DFT results

According to PBEsol on HSE06 geometries, B on Ga's site next to interstitial Be in wurtzite GaN (P63mc) (charge +1, spin 1/2, about Cs symmetry, nucleus: Ga with 4 N at 1.94 to 2.04 Å, 3.29 Å from the atom with the most spin) (remark: this charge is never the stable one) has a CQ(⁶⁹Ga) of -14.4 MHz and a net spin within the atom's Voronoi cell of 0.036 electrons.